Computed values

* SrAu3Ge2 (No. 12): r2SCAN L* 79, color coordinate a* 0.00, yellowness (b*) 7, CIE 1976 a,b chroma 7
* NH4CsI2 (No. 141): r2SCAN shifted to the HSE06 gap+SOC ordinary refractive index at 589 nm 1.76, c-axis refractive index at 589 nm 1.74
* Mg5Pd2Zn5 (Immm): r2SCAN (remark: metallic, and in good metals electrons carry most of the heat) B/G 2.17, compressional wave velocity 4.77 km/s, transverse sound velocity 2.55 km/s, Debye velocity 2.85 km/s, T_Debye 328 K, glass limit of κ_lat 0.82 W/m-K
* ordered Zr0.5Ti0.5Nb7 (No. 65): r2SCAN average Bader volume of Zr 16.1 Å³, average Bader volume of Ti 12.6 Å³, average Bader volume of Nb 18.8 Å³
* Bi6FeNb3O18 (No. 1): r2SCAN+U theoretical minimum direct band gap 2.76 eV, theoretical band gap with SOC 2.64 eV
* ordered AgSn0.5Ge0.5S2 (No. 31): r2SCAN CBM effective mass 0.76 m0
* Al4Si2O8(OH)F3 (No. 7): r2SCAN CBM effective mass 0.46 m0
* In2CrF4 (No. 10): r2SCAN+U+rVV10 magnetic moment per atom 0.0 μ_B/atom
* Gd8CrTe13Cl (No. 36): r2SCAN+rVV10 V_zz at the Cr nucleus -1.92 ×10²¹ V/m², chromium electric field gradient (EFG) asymmetry parameter 0.16, modulus of the chromium nuclear quadrupole coupling e²Qq/h 6.98 MHz, highest pure quadrupole resonance frequency of chromium 3.50 MHz, V_zz at the Cl nucleus 3.27 ×10²¹ V/m², chlorine electric field gradient (EFG) asymmetry parameter 0.88
* BaRhIn (No. 14): r2SCAN reflectivity (450 nm) 48 %, reflectivity (550 nm) 49 %, reflectivity (633 nm) 50 %, reflectivity (650 nm) 50 %
* Co2Te3 (No. 167): r2SCAN Co 3d orbital occupancy per atom 7.9, E_F-referenced center of mass of the occupied Co 3d partial DOS -2.07 eV, Te 5s orbital occupancy per atom 1.9, E_F-referenced center of mass of the occupied Te 5s partial DOS -11.99 eV, Te 5p orbital occupancy per atom 4.2, E_F-referenced center of mass of the occupied Te 5p partial DOS -3.84 eV
* K2ZrTe3O12 (No. 166): r2SCAN Te 5p orbital occupancy per atom 1.2, DOS-weighted average of E − E_VBM over occupied Te 5p states -5.59 eV, O 2p orbital occupancy per atom 5.0, DOS-weighted average of E − E_VBM over occupied O 2p states -2.22 eV